Simulation summary

- rhombohedral LaAlO3 (R-3c), interstitial Ni, in the growth that favours it most, with chemical potentials relative to the elements of 0 eV for Ni: r²SCAN with HSE06 band edges (remark: a lower state may be missing; not checked against measurements) E_form at the VBM (q = +2) -1.03 eV, E_form at the VBM (q = +1) 1.53 eV, E_form at the VBM (q = 0) 6.05 eV, ΔHf (EF = E_VBM + Eg/2) 4.19 eV
- tetragonal hafnium oxide, Ba-on-Hf substitution, growth conditions chosen to minimise the dopant's formation energy, chemical potentials of -5.89 eV (Ba) and -9.07 eV (Hf) referenced to the elements: r²SCAN with HSE06 band edges (remark: not checked against measurements) E_form at the VBM (q = 0) 4.97 eV, E_form at the VBM (q = -1) 6.86 eV, E_form at the VBM (q = -2) 8.29 eV, E_form at the VBM (q = -3) 14.08 eV, ΔHf (EF = E_VBM + Eg/2) 1.92 eV
- rocksalt lead selenide (Fm-3m), Gd-on-Pb substitution, μ_Gd − μ_Gd(elemental) = 0 eV, μ_Pb − μ_Pb(elemental) = 0 eV: r²SCAN+rVV10 with HSE06 band edges (remark: the guest's 4f shell is frozen; not checked against measurements) E_form at the VBM (q = +1) -4.12 eV, ΔHf (EF = E_VBM + Eg/2) -3.76 eV
- trigonal yttrium oxyfluoride, Se-on-O substitution, growth conditions chosen to minimise the dopant's formation energy, chemical potentials of 0 eV (Se) and -2.71 eV (O) referenced to the elements: r²SCAN with HSE06 band edges (remark: not checked against measurements) E_form at the VBM (q = +2) -0.52 eV, E_form at the VBM (q = +1) 1.77 eV, E_form at the VBM (q = 0) 3.41 eV, E_form at the VBM (q = -1) 9.31 eV, E_form at the VBM (q = -2) 15.40 eV, E_form at the VBM (q = -3) 21.80 eV
- 1T-HfS2 (P-3m1), Cd on Hf's site, with the pure elements as reservoirs: HSE06 (remark: not converged with the cell's size; a hybrid suits this metal reservoir poorly; not checked against measurements) E_form at the VBM (q = -1) 6.98 eV
- monoclinic arsenic triselenide (As2Se3) (C2/m), Rh-on-As substitution, 4i lattice site bonded to 6 Se, mean bond length 2.68 Å, best-case growth environment, elemental-referenced chemical potentials of -1.76 eV (Rh) and -0.31 eV (As): r²SCAN+rVV10 with HSE06 band edges (remark: not checked against measurements) E_form at the VBM (q = +4) 1.01 eV, E_form at the VBM (q = 0) 0.36 eV, ΔHf (EF = E_VBM + Eg/2) 0.36 eV
- HZO (HfZrO4) (P-1), Pd-on-Zr substitution, alloy with ordered site occupancies, growth conditions best suited to forming the defect, μ_Pd − μ_Pd(elemental) = -0.08 eV, μ_Zr − μ_Zr(elemental) = -9.04 eV: r²SCAN with HSE06 band edges (remark: not checked against measurements) E_form at the VBM (q = 0) 2.06 eV, E_form at the VBM (q = -1) 4.52 eV, E_form at the VBM (q = -2) 7.05 eV, E_form at the VBM (q = -3) 11.35 eV, ΔHf (EF = E_VBM + Eg/2) 1.67 eV
- tetragonal InAlP2 (P-4m2), Pd-on-Al substitution, growth conditions chosen to minimise the dopant's formation energy, chemical potentials of -0.79 eV (Pd) and -1.14 eV (Al) referenced to the elements: r²SCAN with HSE06 band edges (remark: not checked against measurements) E_form at the VBM (q = +3) 2.26 eV, E_form at the VBM (q = +2) 1.81 eV, E_form at the VBM (q = +1) 1.75 eV, E_form at the VBM (q = 0) 2.16 eV, E_form at the VBM (q = -1) 3.06 eV, E_form at the VBM (q = -2) 4.71 eV
- sphalerite (zinc sulfide), interstitial Pt atom, best-case growth conditions for incorporation, μ_Pt = -0.2 eV with the elemental standard state as zero: r²SCAN with HSE06 band edges (remark: a lower state may be missing; the defect may not keep this charge in a larger cell; an unsure finite-size correction; not checked against measurements) E_form at the VBM (q = +3) 1.98 eV
- hafnon (hafnium silicate), K-on-Hf substitution, growth conditions chosen to minimise the dopant's formation energy, chemical potentials of -2.91 eV (K) and -9.21 eV (Hf) referenced to the elements: r²SCAN with HSE06 band edges + a polaron self-interaction correction (remark: not checked against measurements) E_form at the VBM (q = -2) 11.75 eV
- magnesium aluminate spinel (Fd-3m), Y-on-Al substitution, growth conditions chosen to minimise the dopant's formation energy, chemical potentials of -1.54 eV (Y) and -0.12 eV (Al) referenced to the elements: r²SCAN with HSE06 band edges (remark: not converged with the cell's size; not checked against measurements) E_form at the VBM (q = 0) 2.24 eV, E_form at the VBM (q = -1) 9.85 eV, ΔHf (EF = E_VBM + Eg/2) 2.24 eV
- luzonite Ga3AlAs4 (P-43m), interstitial F, an ordered alloy, in the growth that favours it most, with chemical potentials relative to the elements of -4.75 eV for F: r²SCAN with HSE06 band edges (remark: a lower state may be missing; not checked against measurements) E_form at the VBM (q = +1) 2.47 eV, E_form at the VBM (q = -1) 2.80 eV, ΔHf (EF = E_VBM + Eg/2) 1.96 eV
- MgZn7Se8 (F-43m), interstitial Cu, an ordered alloy, in the growth that favours it most, with chemical potentials relative to the elements of 0 eV for Cu: r²SCAN with HSE06 band edges (remark: a lower state may be missing; not checked against measurements) E_form at the VBM (q = +1) -0.03 eV, E_form at the VBM (q = -1) 5.42 eV, ΔHf (EF = E_VBM + Eg/2) 1.22 eV
- B-Ta2O5 (C2/c), Se on O's site, on the 8f site with 2 Ta neighbours at a mean 1.92 Å, with the pure elements as reservoirs: HSE06 (remark: not checked against measurements) E_form at the VBM (q = +2) 0.22 eV
- monoclinic ScAl7N8 (Cm), Li-on-Sc substitution, ordered structure, atoms exchanged with the bulk elements: HSE06 (remark: a hybrid suits this metal reservoir poorly; not checked against measurements) E_form at the VBM (q = -2) 9.68 eV